Computed values

r2SCAN+rVV10 gives the (001) face of orthorhombic FeSeS (Pbca, No. 61) (spin-paired calculation) an ionization potential of 5.2 eV.
r²SCAN predicts that tetragonal VMnCo₄GaSi (I4₁md, No. 109) has a volume of 11 Å³ per atom.
r²SCAN predicts that the (301) face of tetragonal TlCuZn₂As₂S₆ (I-42m, No. 121) has a surface energy of 0.4 J/m².
r2SCAN+rVV10 predicts that tetragonal CuMg₂InTe₄ (I-42m, No. 121) (element: Cu) has a lowest frequency by r2SCAN with dispersion forces among the optical phonons at the zone's centre and the waves that double the cell of 34 cm⁻¹.
Boltzmann equation in PET-MAD, on a structure that the potential relaxed and DFT didn't gives rhombohedral KAl₃SnP₄ (R3m, No. 160) (temperature: 300) a mean lattice thermal conductivity at 300 K by the Boltzmann equation in a learned potential of 10.42 W/(m K), a lattice thermal conductivity in its best direction at 300 K by the Boltzmann equation in a learned potential of 14.50 W/(m K), a lattice thermal conductivity in its worst direction at 300 K by the Boltzmann equation in a learned potential of 2.25 W/(m K), a ratio of the best direction's lattice thermal conductivity to the worst's at 300 K by the Boltzmann equation in a learned potential of 6.46, a mean lattice thermal conductivity with one isotope of each element at 300 K by the Boltzmann equation in a learned potential of 10.67 W/(m K) and a mean width of the phonons, as a share of their frequency, at 300 K by the Boltzmann equation in a learned potential of 0.62 %.
r2SCAN+rVV10 gives monoclinic Tl₆Ti₂O₆Se (C2/m, No. 12) a shear modulus of 10 GPa and a Young's modulus of 25 GPa.
r2SCAN+rVV10 predicts that trigonal HgWAsPSe₂ (P3m1, No. 156) has a shear modulus of 24 GPa and a Young's modulus of 60 GPa.
perturbation theory (r2SCAN) predicts that monoclinic BaBiO₃ (C2/m, No. 12) (temperature: 900, bands: hse06, carriers: holes, doping: 19) has an electronic permittivity, as AMSET was given it of 8.4.